YAu3B2 (P6/mmm) by r²SCAN => mass per unit volume 12.52 g/cm³, mean NN distance 2.483 Å, unit cell dimension a 5.731 Å, c-axis length 3.270 Å, average distance from the Au site to its 4 nearest neighbors 2.326 Å
Co2VSi2 (I4/mmm, No. 139) by LDA => bulk modulus 214 GPa